First-principles data

Crystal & Space group & System & Theory & Remark & Result & measured \\
\hline
Hf₃Zr₂CN₄ & R3m, No. 160 & biaxial ε∥ = +2%, (101̄0) plane & DFT-PBEsol & - & average volume per atom 12.0 Å³/atom & - \\
HfO2 & Pca21 & - & DFT-PBE & - & computed Eg^dir 4.619 eV & HfO2 (phase not stated): smallest direct gap = 5.9 eV \\
HfZr4N5 & I4/m & - & WC & doubtful: it includes the strain energy of another functional's geometry & heat of formation -1.95 eV per atom & - \\
strontium calcium rhodium oxide SrCaRh₃O₈ & R3m, No. 160 & - & DFT-PBEsol & - & computed band gap 0.00 eV & - \\
rocksalt SrO & - & at 8 GPa & HSE06@PBE & - & computed Eg^dir 5.029 eV & SrO (NaCl structure, Fm-3m) at ambient pressure: smallest direct gap = 5.79 eV (2 K, at X) \\
indium aluminum oxide InAlO₃ & P6₃/mmc, No. 194 & - & hybrid DFT (HSE06) & - & computed Eg^dir 4.375 eV & - \\
ZrVCSi & R3m, No. 160 & - & DFT (r2SCAN) & - & heat of formation -0.53 eV per atom & - \\
scandium niobium oxide ScNbO₄ & P4̄m2, No. 115 & at 20 GPa & DFT-PBEsol & - & (V − V0)/V0 -8.284 % & - \\